At the PBEsol ΔSCF on r²SCAN+rVV10 geometries level, a surface Rh atom (bonded to H and 9 Rh, and to C of the adsorbate; 0.1 Å above the adsorbate-free surface's top heavy atom) beside intact adsorbed CH2 on clean Rh(111) (surface coverage 1.01 nm⁻²) (remark: at best metastable, as a reacted form is lower) shows a Rh 3d5/2 core-level binding energy relative to EF (calibrated against one experimental peak) of 307.11 eV and a Rh 3d5/2 CLS relative to the substrate component of -0.11 eV.